r²SCAN predicts that tetragonal Ga2 Ge1 Ni9 [P4/mmm] has an absorptive part of the interband relative permittivity at 0.5 eV of 35, an absorptive part of the interband relative permittivity at 0.75 eV of 73, an absorptive part of the interband relative permittivity at 1 eV of 79, an absorptive part of the interband relative permittivity at 1.25 eV of 67, an absorptive part of the interband relative permittivity at 1.5 eV of 47 and an absorptive part of the interband relative permittivity at 2 eV of 25.